When the S–Sr complex (S_O–Sr_Hf) in monoclinic hafnium oxide in No. 14 (charge +1, spin 1/2, on the O site with 3 Hf at a mean 2.08 Å, about C1 symmetry, nucleus: O with 4 Hf at 2.12 to 2.28 Å, 2.8 Å from the atom with the most spin) is calculated with PBEsol on HSE06 geometries (remark: this charge is never the stable one), the ¹⁷O hyperfine coupling (Axx + Ayy + Azz)/3 is -4.15 MHz, the axial component of the ¹⁷O hyperfine tensor, (A∥ − A_iso)/2 is -2.39 MHz, the ¹⁷O quadrupole coupling constant is -0.95 MHz and the spin density integrated over the atom's Voronoi cell is 0.016 electrons.
When the Mg–Y complex (Mg_Al–Y_Al) in sapphire (alumina) (charge +2, spin 3/2, about C1 symmetry, nucleus: O with 3 Al at 1.89 to 2.14 Å, with the most spin) is calculated with r2SCAN on HSE06 geometries (remark: in a test radical the isotropic part was over 25% off the all-electron value), the ¹⁷O hyperfine coupling (Axx + Ayy + Azz)/3 is -28.4 MHz and the axial component of the ¹⁷O hyperfine tensor, (A∥ − A_iso)/2 is -33.0 MHz.
When the N–Y complex (N_O–Y_Zr) in baddeleyite (zirconia) (charge -1, spin 1/2, on the O site with 4 Zr at a mean 2.21 Å, about C1 symmetry, nucleus: O with 3 Zr at 2.05 to 2.17 Å, 2.85 Å from the atom with the most spin) is calculated with PBEsol on HSE06 geometries (remark: this charge is never the stable one), the ¹⁷O hyperfine coupling (Axx + Ayy + Azz)/3 is -4.97 MHz, the axial component of the ¹⁷O hyperfine tensor, (A∥ − A_iso)/2 is -6.21 MHz, the ¹⁷O quadrupole coupling constant is -0.55 MHz and the spin density integrated over the atom's Voronoi cell is 0.040 electrons.
When the Mg–N complex (Mg_Hf–N_O) in HZO in No. 7 (polar orthorhombic phase, Hf and Zr in alternate (001) planes, charge +2, spin 1/2, on the O site with 2 Hf and 1 Zr at a mean 2.11 Å, about C1 symmetry, nucleus: O with 2 Hf at 2.12 to 2.21 Å and 2 Zr at 2.13 to 2.29 Å, 2.56 Å from the atom with the most spin) is calculated with DFT-HSE06, the ¹⁷O hyperfine coupling (Axx + Ayy + Azz)/3 is -5.70 MHz, the axial component of the ¹⁷O hyperfine tensor, (A∥ − A_iso)/2 is -2.85 MHz, the ¹⁷O quadrupole coupling constant is -1.35 MHz, the ηQ is 0.23, the spin density integrated over the atom's Voronoi cell is 0.016 electrons and the site-projected net spin of s character (PAW sphere) is 0.001 electrons.
We ran DFT-HSE06 on the F–Ti complex (F_O–Ti_Hf) in hafnium silicate in No. 141 (charge 0, spin 1/2, about Cs symmetry, nucleus: O with 1 Si at 1.62 Å, 1 Ti at 2.01 Å and 1 Hf at 2.21 Å, 2.01 Å from the atom with the most spin) and found that its ¹⁷O hyperfine coupling (Axx + Ayy + Azz)/3 is 6.20 MHz, its axial component of the ¹⁷O hyperfine tensor, (A∥ − A_iso)/2 is -1.49 MHz, its spin density integrated over the atom's Voronoi cell is 0.014 electrons, its site-projected net spin of s character (PAW sphere) is -0.001 electrons and its net p-electron spin within the atom's projector augmented-wave sphere is -0.001 electrons.
We ran DFT-HSE06 on the C–Zr complex (C_O–Zr_Si) in quartz (silica) in No. 154 (charge +1, spin 1/2, about C1 symmetry, nucleus: O with 1 C at 1.35 Å and 1 Si at 1.65 Å, 1.35 Å from the atom with the most spin) (remark: a lower, rearranged state exists) and found that its ¹⁷O hyperfine coupling (Axx + Ayy + Azz)/3 is -15.6 MHz, its axial component of the ¹⁷O hyperfine tensor, (A∥ − A_iso)/2 is -23.2 MHz, its ¹⁷O quadrupole coupling constant is -9.47 MHz, its ηQ is 0.47, its spin density integrated over the atom's Voronoi cell is 0.127 electrons and its site-projected net spin of s character (PAW sphere) is 0.002 electrons.